* boron interstitial in amorphous Ru80P20, relaxed from the largest voids, mean over sites: DFT (r2SCAN) (remark: this method missed its lab check; a learned potential made the glass; some hops end in hardly any well; single hops understate the barrier to diffusion) smallest single-jump activation barrier 1.00 eV
* yttrium interstitial in amorphous Ru70Ta30, relaxed from the largest voids, mean over sites: DFT (r2SCAN) (remark: this method missed its lab check; a learned potential made the glass; single hops understate the barrier to diffusion) smallest single-jump activation barrier 1.92 eV
* lanthanum interstitial in amorphous NbN, relaxed from the largest voids, mean over sites: PBEsol on r2SCAN geometries (remark: the same calculation in r2SCAN missed its lab check; a learned potential made the glass; other atoms move most in some hops; single hops understate the barrier to diffusion) smallest single-jump activation barrier 1.84 eV
* an extra In atom in amorphous TaC, relaxed from the largest voids, mean over sites: PBEsol on r2SCAN geometries (remark: the same calculation in r2SCAN missed its lab check; a learned potential made the glass; the glass settled further at some sites; other atoms move most in some hops; some hops don't start from their lowest state; single hops understate the barrier to diffusion) smallest single-jump activation barrier 1.70 eV, E_sol at the saddle point of the easiest hop, referenced to bulk In 2.42 eV
* sodium interstitial in amorphous NbN, relaxed from the largest voids, mean over sites: PBEsol on r2SCAN geometries (remark: the same calculation in r2SCAN missed its lab check; a learned potential made the glass; the glass settled further at some sites; single hops understate the barrier to diffusion) smallest single-jump activation barrier 1.86 eV
* an extra Zr atom in amorphous Ru70Ta30, relaxed from the largest voids, mean over sites: PBEsol on r2SCAN geometries (remark: the same calculation in r2SCAN missed its lab check; a learned potential made the glass; single hops understate the barrier to diffusion) smallest single-jump activation barrier 2.06 eV
* an extra Li atom in amorphous TaC, relaxed from the largest voids, mean over sites: PBEsol on r2SCAN geometries (remark: the same calculation in r2SCAN missed its lab check; a learned potential made the glass; the glass settled further at some sites; single hops understate the barrier to diffusion) smallest single-jump activation barrier 1.74 eV
* beryllium interstitial in amorphous Ni50Ta50, relaxed from the largest voids, mean over sites: PBEsol on r2SCAN geometries (remark: the same calculation in r2SCAN missed its lab check; a learned potential made the glass; single hops understate the barrier to diffusion) smallest single-jump activation barrier 1.24 eV
* platinum interstitial in amorphous Ru72B28, relaxed from the largest voids, mean over sites: RPBE on r2SCAN geometries (remark: the same calculation in r2SCAN missed its lab check; a learned potential made the glass; other atoms move most in some hops; single hops understate the barrier to diffusion) smallest single-jump activation barrier 1.68 eV
* an extra Re atom in amorphous MoN, relaxed from the largest voids, mean over sites: DFT (r2SCAN) (remark: this method missed its lab check; a learned potential made the glass; the glass settled further at some sites; single hops understate the barrier to diffusion) smallest single-jump activation barrier 1.27 eV, E_sol at the saddle point of the easiest hop, referenced to bulk Re 2.37 eV
* titanium interstitial in amorphous W50Si20N30, relaxed from the largest voids, mean over sites: DFT (r2SCAN) (remark: this method missed its lab check; a learned potential made the glass; other atoms move most in some hops; the glass settled further at some sites; single hops understate the barrier to diffusion) smallest single-jump activation barrier 1.82 eV, E_sol at the saddle point of the easiest hop, referenced to bulk Ti 0.40 eV
* V atom inserted into amorphous Ta2N, relaxed from the largest voids, mean over sites: DFT (r2SCAN) (remark: this method missed its lab check; a learned potential made the glass; the glass settled further at some sites; single hops understate the barrier to diffusion) smallest single-jump activation barrier 1.60 eV, E_sol at the saddle point of the easiest hop, referenced to bulk V 1.25 eV
* niobium interstitial in amorphous W50Si20N30, relaxed from the largest voids, mean over sites: DFT (r2SCAN) (remark: this method missed its lab check; a learned potential made the glass; single hops understate the barrier to diffusion) smallest single-jump activation barrier 2.08 eV
* phosphorus interstitial in amorphous Ni50Zr50, relaxed from the largest voids, mean over sites: DFT (r2SCAN) (remark: this method missed its lab check; a learned potential made the glass; single hops understate the barrier to diffusion) smallest single-jump activation barrier 0.90 eV
* phosphorus interstitial in amorphous Ti42Si8N50, relaxed from the largest voids, mean over sites: DFT (r2SCAN) (remark: this method missed its lab check; a learned potential made the glass; other atoms move most in some hops; the glass settled further at some sites; single hops understate the barrier to diffusion) smallest single-jump activation barrier 1.62 eV, E_sol at the saddle point of the easiest hop, referenced to bulk P 1.27 eV
* yttrium interstitial in amorphous Ta50N32O18, relaxed from the largest voids, mean over sites: DFT (r2SCAN) (remark: this method missed its lab check; a learned potential made the glass; other atoms move most in some hops; single hops understate the barrier to diffusion) smallest single-jump activation barrier 1.98 eV, E_sol at the saddle point of the easiest hop, referenced to bulk Y -0.46 eV
* an extra Li atom in amorphous Ru50Zr50, relaxed from the largest voids, mean over sites: DFT (r2SCAN) (remark: this method missed its lab check; a learned potential made the glass; single hops understate the barrier to diffusion) smallest single-jump activation barrier 0.88 eV
* an extra Sn atom in amorphous Zr41Si11N48, relaxed from the largest voids, mean over sites: RPBE on r2SCAN geometries (remark: the same calculation in r2SCAN missed its lab check; a learned potential made the glass; other atoms move most in some hops; single hops understate the barrier to diffusion) smallest single-jump activation barrier 1.04 eV, E_sol at the saddle point of the easiest hop, referenced to bulk Sn 2.41 eV
* phosphorus interstitial in amorphous Ru72B28, relaxed from the largest voids, mean over sites: PBEsol on r2SCAN geometries (remark: the same calculation in r2SCAN missed its lab check; a learned potential made the glass; some hops end in hardly any well; single hops understate the barrier to diffusion) smallest single-jump activation barrier 1.55 eV
* zirconium interstitial in amorphous Pd80Si20, relaxed from the largest voids, mean over sites: DFT (r2SCAN) (remark: this method missed its lab check; a learned potential made the glass; other atoms move most in some hops; single hops understate the barrier to diffusion) smallest single-jump activation barrier 0.85 eV
* palladium interstitial in amorphous NbN, relaxed from the largest voids, mean over sites: PBEsol on r2SCAN geometries (remark: the same calculation in r2SCAN missed its lab check; a learned potential made the glass; the glass settled further at some sites; single hops understate the barrier to diffusion) smallest single-jump activation barrier 2.33 eV, E_sol at the saddle point of the easiest hop, referenced to bulk Pd 2.68 eV